Computed values

hexagonal Lu3ScB8 (P6/mmm), (11-20) plane strained biaxially by +1%
functional: r²SCAN
calculated bandgap: 0.00 eV

monoclinic PbCl4 (C2/c), at 3 GPa
functional: HSE06+D3(BJ)
calculated bandgap: 2.82 eV